Simulation summary

With r2SCAN+rVV10 with HSE06 band edges, we obtain for a Ta substitutional on Hf (Ta_Hf) in CdI2-type hafnium(IV) sulfide (each chemical potential set to the energy per atom of the pure element) (remark: not checked against measurements) a defect formation energy at mid-gap of 1.93 eV and a lowest-formation-energy charge state at midgap of 1 e.
With LAK on r2SCAN geometries, we obtain for an O atom (bonded to 1 In and 2 Zn; 3.49 Å from the defect) at an O vacancy (charge 0; the missing O was bonded to 4 In; nearest metals In at 1.9 Å, In at 2.0 Å, In at 2.6 Å, In at 2.6 Å and In at 3.6 Å) in a-InGaZnO (In:Ga:Zn = 3:1:1) (remark: such values missed their lab check; a learned potential made the glass) a ¹⁷O quadrupole coupling constant (C_Q) of 2.26 MHz.